Compound & Symmetry & Case & Method & Result \\
\hline
Li2(B2H7)(BH4) & Pmn21 & - & r2SCAN & calculated density 0.66 g/cc; atomisation energy per atom 3.23 eV/atom \\
monoclinic Co$_{13}$Cu$_5$O$_{24}$ & C2 & - & r2SCAN+U & B$_0$ 212 GPa \\
spinel Rh$_2$CuSe$_4$ & - & - & r2SCAN & B$_0$ 101 GPa \\
ScRu3Au & Cm & - & r2SCAN & V/N 15.4 A^3/atom \\
YSbSe & P4/nmm & (211) surface & r2SCAN+D4 & E$_{surf}$ 0.74 J/m2 \\
Be2ZrTiO6 & R-3 & - & r2SCAN & V/N 9.8 A^3/atom \\
(10$\bar{1}$4) layered α-lithium aluminium oxide surface & - & - & r2SCAN & E$_{surf}$ 1.12 J/m2 \\
(20$\bar{1}$) monoclinic Mg$_{10}$Bi$_2$Te$_7$ surface & P2$_1$ & - & r2SCAN+rVV10 & E$_{surf}$ 0.46 J/m2 \\